DFT results

r2SCAN meta-GGA gives Cl at the Σ9 (114)[1-10] symmetric tilt grain boundary in bcc W (interstitial occupancy, solute areal density of 4.69×10¹⁴ cm⁻²) (remark: the solute changed the boundary's structure) a smallest distance between an chlorine atom and any tungsten atom of 2.31 Å, a Bader charge of the Cl solute of -0.94 e and a grain boundary expansion relative to the clean boundary, measured along the boundary normal of 0.53 Å.